Within DFT (r2SCAN), Ba1 F8 H6 (P6̄2c) is found to have a principal EFG component Vzz at the Ba site of -0.44 ×10²¹ V/m², a Ba quadrupolar asymmetry parameter ηQ of 0.00, an absolute value of eQV_zz/h at the barium nucleus of 2.50 MHz and a highest pure quadrupole resonance frequency of barium of 1.25 MHz.

Within DFT (r2SCAN), Pt2 W1 Zn1 (P4/mmm) is found to have a ΔEf of -0.41 eV per atom.

Within DFT (r2SCAN), Ti6C5 (C2/m) is found to have a mean atoms-in-molecules (AIM) charge on Ti of 1.62 e and a mean atoms-in-molecules (AIM) charge on C of -1.94 e.

Within hybrid DFT (HSE06), La3Cr4AmO12 (Pm) is found to have a magnitude of the largest Am magnetic moment within atomic spheres of 5.46 μB and a magnitude of the largest Cr magnetic moment within atomic spheres of 2.41 μB.

Within DFT (r2SCAN), tetragonal yttrium oxide fluoride is found to have an electron effective mass of 0.57 m_e.

Within r2SCAN+rVV10, Cs2ThBrCl5 (I4mm) is found to have a normalized first moment of the occupied Br 4p projected density of states about the VBM of -0.62 eV, a Cl 3p orbital occupancy per atom of 5.5 and a normalized first moment of the occupied Cl 3p projected density of states about the VBM of -1.29 eV.

B2 Cu1 Ni5 (Immm) was studied in DFT (r2SCAN), where its ε′(633 nm) equals -3.9 and its imaginary part of the dielectric function at 633 nm equals 18.

Ge1 I3 Tl1 (Pnma) was studied in hybrid DFT (HSE06), where its calculated energy band gap equals 2.48 eV.